First-principles data

Sn2S3Te [R-3m, #166]; GGA-PBEsol (remark: doubtful); elastic constant C44 22.91 GPa; Poisson's ratio (Hill average) 0.340; longitudinal speed of sound in a polycrystal 3.342 km/s; transverse speed of sound in a polycrystal 1.647 km/s; elastic Debye temperature 187.1 K
Ag2In3 [P-3m1, #164]; PET-OMat-S (machine-learned potential); elastic constant C44 6.03 GPa
Hf3CN2 [P-3m1, #164]; PET-OMAD-S (machine-learned potential); elastic constant C44 193.8 GPa
Ni2AsBi [P-6m2]; PET-OMat-S (machine-learned potential); elastic constant C44 28.77 GPa; Poisson's ratio (Hill average) 0.380; longitudinal speed of sound in a polycrystal 3.838 km/s; transverse speed of sound in a polycrystal 1.691 km/s; elastic Debye temperature 220.7 K
In4AlAs5 [I-4m2]; GGA-PBEsol; elastic constant C44 37.11 GPa; Poisson's ratio (Hill average) 0.292; Vickers hardness (empirical estimate) 4.254 GPa; longitudinal speed of sound in a polycrystal 4.259 km/s; transverse speed of sound in a polycrystal 2.310 km/s; elastic Debye temperature 255.6 K
ZrCoNiSi2 [I-4m2, #119]; MACE-MPA-0 (machine-learned potential); elastic constant C44 108.9 GPa; Poisson's ratio (Hill average) 0.271; longitudinal speed of sound in a polycrystal 6.826 km/s; transverse speed of sound in a polycrystal 3.824 km/s; elastic Debye temperature 530.4 K
AuCuSn2 [R3]; PET-MAD-S 1.6 (machine-learned potential); elastic constant C44 27.84 GPa; Poisson's ratio (Hill average) 0.368; longitudinal speed of sound in a polycrystal 3.404 km/s; transverse speed of sound in a polycrystal 1.558 km/s; elastic Debye temperature 189.8 K
GaAl2P3 [P3m1, #156]; PET-OMat-S+D3(BJ) (machine-learned potential); elastic constant C44 42.88 GPa
SnGeSeTe [R3m, #160]; PET-MAD-S 1.6 (machine-learned potential) (remark: doubtful: it relaxed to a cell whose proportions differ from the given one's by over 8%); elastic constant C44 25.74 GPa; Poisson's ratio (Hill average) 0.229; longitudinal speed of sound in a polycrystal 2.926 km/s; transverse speed of sound in a polycrystal 1.735 km/s; elastic Debye temperature 187.2 K
AuInSn [R-3m, #166]; SevenNet-l3i5 (machine-learned potential); elastic constant C44 7.58 GPa
CdI2-type H2ZnO2; PBE+D3(BJ); elastic constant C44 25.88 GPa; Poisson's ratio (Hill average) 0.263
PtAu2Cu9 [P-3m1, #164]; EAM (force field); elastic constant C44 27.16 GPa